Calculated properties

## Mg31HgO32 [Pm-3m], spin polarization neglected
r2SCAN results
ρ: 4.03 g/cm3
cohesion energy: 5.13 eV atom⁻¹

## LiGeSiN3 [Cc]
r²SCAN+rVV10 results
ρ: 4.03 g/cm3
cohesion energy: 5.09 eV atom⁻¹

## MoO(PO4) [P4/n]
r²SCAN+U results
ρ: 4.18 g/cm3
energy above the convex hull of competing phases: -22 meV per atom
experiment: density 4.06 g/cm³ (single crystal, directly measured density)

## TiWC2 [R-3m]
r2SCAN results
ρ: 10.42 g/cm3
cohesion energy: 7.47 eV atom⁻¹
total density of states (TDOS) at E_F: 0.285 per eV per atom